Computed values

Si2AsNO in P21
functional: DFT-PBEsol
remark: doubtful: the cell and its end members may not have kept one structure
mixing energy relative to Si2N2O and Si2As2O in the Cmc21 structure: 154.0 meV per atom